We ran PBE on barium strontium titanium oxide (Ba2SrTi3O9) (space group Pm) (+0.8% equibiaxial strain in (001)) and found that its maximum distance from Sr to its first-shell neighbors is 3.018 Å and its perpendicular strain ε⊥ along the (001) normal is -1.197 %. We ran PBE on BaSrRu2O6 (space group Imm2) (-2.4% biaxial strain in the (001) plane) and found that its maximum distance from Sr to its first-shell neighbors is 3.271 Å and its perpendicular strain ε⊥ along the (001) normal is 2.055 %.